## the transition state of the gas-phase abstraction Zr(N(CH3)2)4 + H → Zr(CH3NCH2)(N(CH3)2)3 + H2, doublet path
ωB97X-D3(BJ) results
length of the breaking C–H bond: 1.25 Å
C–H Mayer BO (bond being broken): 0.64
H–H distance of the bond being formed: 1.09 Å
MBO of the forming H–H bond: 0.32

## gas-phase abstraction Cu(hfac)(vtms) + CH3 → Cu(Si(CH2)(CH3)2(CHCH2))(hfac) + CH4, hfac: hexafluoroacetylacetonate, vtms: vinyltrimethylsilane, SiC5H12
ωB97X-D3(BJ) results
d(C-H) for the reacting bond of reactant 1: 1.10 Å
MBO(C–H) for the reacting bond in the first reactant: 0.92
Cu Hirshfeld charge (first reactant): 0.46 e
reaction-centre C charge in the first reactant by Hirshfeld partitioning: -0.23 e

## Ir(Me-amd)(CO) + CH4 → IrH(Me-amd)(CH3)(CO) (oxidative addition, gas phase), Me-amd: N,N'-dimethylacetamidinate
ωB97X-D3(BJ) results
internuclear distance R(C-H) of the ruptured bond in the reaction product: 2.18 Å
Mayer's bond order for the ruptured carbon-hydrogen bond in the reaction product: 0.07
d(Ir–C) of the new bond in the product: 2.08 Å
BO_Mayer(Ir–C) of the new bond in the product: 0.97
d(Ir–H) of the new bond in the product: 1.54 Å
BO_Mayer(Ir–H) of the new bond in the product: 0.94

## gas-phase Sn(N(CH3)2)4 + CH3 -> Sn(CH3NCH2)(N(CH3)2)3 + CH4
ωB97X-D3(BJ) results
d(C-H) for the reacting bond of reactant 1: 1.11 Å
MBO(C–H) for the reacting bond in the first reactant: 0.95
Sn Hirshfeld charge (first reactant): 0.66 e
reaction-centre C charge in the first reactant by Hirshfeld partitioning: -0.07 e

## gas-phase oxidative-addition TS for CuI + CH4 → CuH(CH3)I, triplet pathway
ωB97X-D3(BJ) results
length of the breaking C–H bond: 1.73 Å
C–H Mayer BO (bond being broken): 0.19
length of the forming Cu–C bond: 2.80 Å
Mayer's bond order for the nascent copper-carbon bond: 0.21
length of the forming Cu–H bond: 1.52 Å
Mayer's bond order for the nascent copper-hydrogen bond: 0.80

## the reactant complex of the gas-phase abstraction Ru(dmbd)(CO)3 + F → Ru(CH3C(CH2)C(CH2)CH2)(CO)3 + HF, doublet; dmbd: 2,3-dimethylbutadiene
ωB97X-D3(BJ) results
carbon–hydrogen distance for the bond that the reaction cleaves: 1.10 Å
C–H Mayer BO (bond cleaved in the reaction): 0.93
separation of the fluorine and hydrogen atoms between which the reaction forms a bond: 2.42 Å
Mayer bond index of the F-H bond that the reaction creates: 0.00

## gas-phase abstraction Pt(CH3)3Cp + O → Pt(CH2)(CH3)2Cp + OH
ωB97X-D3(BJ) results
d(C-H) for the reacting bond of reactant 1: 1.10 Å
MBO(C–H) for the reacting bond in the first reactant: 0.94
Pt Hirshfeld charge (first reactant): 0.49 e
reaction-centre C charge in the first reactant by Hirshfeld partitioning: -0.22 e

## reactant complex of the gas-phase abstraction Rh(MeCp)(chd) + F → Rh(cyclo[CH2CHCHCHCHCH])(MeCp) + HF, doublet; chd: 1,3-cyclohexadiene
ωB97X-D3(BJ) results
carbon–hydrogen distance for the bond that the reaction cleaves: 1.10 Å
C–H Mayer BO (bond cleaved in the reaction): 0.91
separation of the fluorine and hydrogen atoms between which the reaction forms a bond: 2.17 Å
Mayer bond index of the F-H bond that the reaction creates: 0.00

## reactant complex of the gas-phase abstraction Ru(CH3)Cp(CO)2 + Cl → Ru(CH2)Cp(CO)2 + HCl, 2S+1 = 2
ωB97X-D3(BJ) results
carbon–hydrogen distance for the bond that the reaction cleaves: 1.10 Å
C–H Mayer BO (bond cleaved in the reaction): 0.95
separation of the chlorine and hydrogen atoms between which the reaction forms a bond: 2.75 Å
Mayer bond index of the Cl-H bond that the reaction creates: 0.00

## entrance-channel complex of the gas-phase Si(OCH3)4 + O → Si(OCH2)(OCH3)3 + OH abstraction, 2S+1 = 3
ωB97X-D3(BJ) results
carbon–hydrogen distance for the bond that the reaction cleaves: 1.10 Å
C–H Mayer BO (bond cleaved in the reaction): 0.96
separation of the oxygen and hydrogen atoms between which the reaction forms a bond: 2.86 Å
Mayer bond index of the O-H bond that the reaction creates: 0.00

## gas-phase abstraction Ta((CH3)3CN)(N(CH3)2)3 + OH → Ta(CH3C(CH2)(CH3)N)(N(CH3)2)3 + H2O
ωB97X-D3(BJ) results
d(C-H) for the reacting bond of reactant 1: 1.10 Å
MBO(C–H) for the reacting bond in the first reactant: 0.96
Ta Hirshfeld charge (first reactant): 0.67 e
reaction-centre C charge in the first reactant by Hirshfeld partitioning: -0.12 e

## transition state of the gas-phase oxidative addition Ir(Me-amd)(CO)2 + CH4 → IrH(Me-amd)(CH3)(CO)2, singlet path; Me-amd: N,N'-dimethylacetamidinate
ωB97X-D3(BJ) results
length of the breaking C–H bond: 1.44 Å
C–H Mayer BO (bond being broken): 0.46
length of the forming Ir–C bond: 2.26 Å
Mayer's bond order for the nascent iridium-carbon bond: 0.51
length of the forming Ir–H bond: 1.64 Å
Mayer's bond order for the nascent iridium-hydrogen bond: 0.56

## reactant complex of the gas-phase abstraction Ir(Me-amd)(CO)2 + Cl → Ir(CH3NC(CH3)NCH2)(CO)2 + HCl, doublet; Me-amd: N,N'-dimethylacetamidinate
ωB97X-D3(BJ) results
carbon–hydrogen distance for the bond that the reaction cleaves: 1.10 Å
C–H Mayer BO (bond cleaved in the reaction): 0.95
separation of the chlorine and hydrogen atoms between which the reaction forms a bond: 3.17 Å
Mayer bond index of the Cl-H bond that the reaction creates: 0.00

## reactant complex of the gas-phase abstraction Rh(MeCp)(chd) + NH2 → Rh(cyclo[CH2CHCHCHCHCH])(MeCp) + NH3, doublet; chd: 1,3-cyclohexadiene
ωB97X-D3(BJ) results
carbon–hydrogen distance for the bond that the reaction cleaves: 1.10 Å
C–H Mayer BO (bond cleaved in the reaction): 0.93
separation of the nitrogen and hydrogen atoms between which the reaction forms a bond: 2.61 Å
Mayer bond index of the N-H bond that the reaction creates: 0.00

## the product complex of the gas-phase abstraction Ti(N(CH3)2)2Cl2 + NH2 → Ti(CH3NCH2)(N(CH3)2)Cl2 + NH3, doublet
ωB97X-D3(BJ) results
carbon–hydrogen distance for the bond that the reaction cleaves: 3.24 Å
C–H Mayer BO (bond cleaved in the reaction): 0.00
separation of the nitrogen and hydrogen atoms between which the reaction forms a bond: 1.01 Å
Mayer bond index of the N-H bond that the reaction creates: 0.96

## reactant complex of the gas-phase abstraction Rh(MeCp)(chd) + OH → Rh(cyclo[CH2CHCHCHCHCH])(MeCp) + H2O, doublet; chd: 1,3-cyclohexadiene
ωB97X-D3(BJ) results
carbon–hydrogen distance for the bond that the reaction cleaves: 1.10 Å
C–H Mayer BO (bond cleaved in the reaction): 0.92
separation of the oxygen and hydrogen atoms between which the reaction forms a bond: 2.36 Å
Mayer bond index of the O-H bond that the reaction creates: 0.00

## reactant complex of the gas-phase abstraction Rh(EtCp)(cod) + CH3 → Rh(cyclo[C(CH2CH2)CHCHCHCH])(cod) + CH4, doublet; cod: 1,5-cyclooctadiene
ωB97X-D3(BJ) results
carbon–hydrogen distance for the bond that the reaction cleaves: 1.10 Å
C–H Mayer BO (bond cleaved in the reaction): 0.96
separation of the carbon and hydrogen atoms between which the reaction forms a bond: 4.70 Å
Mayer bond index of the C-H bond that the reaction creates: 0.00

## the reactant complex of the gas-phase abstraction W(CH3)6 + NH2 → W(CH2)(CH3)5 + NH3, doublet
ωB97X-D3(BJ) results
carbon–hydrogen distance for the bond that the reaction cleaves: 1.10 Å
C–H Mayer BO (bond cleaved in the reaction): 0.95
separation of the nitrogen and hydrogen atoms between which the reaction forms a bond: 2.51 Å
Mayer bond index of the N-H bond that the reaction creates: 0.00

## an intermediate of the gas-phase oxidative addition Ru(CH2CHCHCH2)(CO)2 + CH4 → RuH(CH2CHCHCH2)(CH3)(CO)2, singlet, with both the old and the new bonds
ωB97X-D3(BJ) results
carbon–hydrogen distance for the bond that the reaction cleaves: 1.12 Å
C–H Mayer BO (bond cleaved in the reaction): 0.87
separation of the ruthenium and carbon atoms between which the reaction forms a bond: 2.70 Å
Mayer bond index of the Ru-C bond that the reaction creates: 0.18
separation of the ruthenium and hydrogen atoms between which the reaction forms a bond: 2.04 Å
Mayer bond index of the Ru-H bond that the reaction creates: 0.13

## gas-phase abstraction Cu(P(CH3)3)Cp + O → Cu(P(CH2)(CH3)2)Cp + OH
ωB97X-D3(BJ) results
d(C-H) for the reacting bond of reactant 1: 1.10 Å
MBO(C–H) for the reacting bond in the first reactant: 0.94
Cu Hirshfeld charge (first reactant): 0.28 e
reaction-centre C charge in the first reactant by Hirshfeld partitioning: -0.17 e

## the gas-phase abstraction Ti(CH3)Cl3 + NH2 → Ti(CH2)Cl3 + NH3
ωB97X-D3(BJ) results
d(C-H) for the reacting bond of reactant 1: 1.10 Å
MBO(C–H) for the reacting bond in the first reactant: 0.91
Ti Hirshfeld charge (first reactant): 0.45 e
C Hirshfeld charge (first reactant): -0.24 e

## gas-phase abstraction Ru(cod)(CO)3 + OH → Ru(cyclo[CH2CH2CHCHCH2CHCHCH])(CO)3 + H2O, cod: 1,5-cyclooctadiene
ωB97X-D3(BJ) results
d(C-H) for the reacting bond of reactant 1: 1.10 Å
MBO(C–H) for the reacting bond in the first reactant: 0.94
Ru Hirshfeld charge (first reactant): 0.27 e
reaction-centre C charge in the first reactant by Hirshfeld partitioning: -0.07 e